Simulation summary

free-standing (001) slab of polar orthorhombic (Pca21) HfO2 with 2 cation layers, polar axis c, with 2 × (O replaced by 2 F) on each face per 26 Å² cell, faces named by its polarization as cut / PBEsol on r2SCAN+rVV10 geometries (remark: not checked against measurements; the film left that phase as it relaxed, and what it became depends on the search; rough, as the bare film leaves this phase) / energy change from the bare film (per O replaced by 2 F, taking up HF and giving off H2O, negative if favorable) -2.226 eV
bare Mo(110), surface Mo atom (bonded to 10 Mo, and to C of the adsorbate; level with the adsorbate-free surface's top heavy atom; one of 2 alike) beside intact adsorbed RuCpEt(CO)2, coverage 0.89 per nm² / RPBE ΔSCF on r2SCAN+rVV10 geometries (remark: its lab check passed, but had no case like this) / core-level Mo 3d5/2 binding energy (from the Fermi level, calibrated to one measured line) 227.55 eV / core-level Mo 3d5/2 binding-energy shift (relative to the substrate's own line) -0.34 eV
perovskite SrTiO3 with 1 Ga and 1 Nb both substituting for Ti per 4 formula units, lowest arrangement found, stress-free, space group P4, pseudocubic axes a ≤ b ≤ c / DFT (PBEsol) (remark: not checked against measurements) / lattice constant a 3.892 Å / lattice constant b 3.892 Å / lattice constant c 3.950 Å / volume per formula unit 59.82 Å³ / mean bond angle at the anions that join octahedra 171.3 degrees
tetragonal (P42/nmc) HfO2 with uncompensated vacancies on 1.56% of the O sites, clamped to the polar phase's (001) plane at -2% biaxial strain, in its own lowest orientation, Hf32O63 cell / r2SCAN+rVV10 (remark: not checked against measurements) / mean optical permittivity 4.92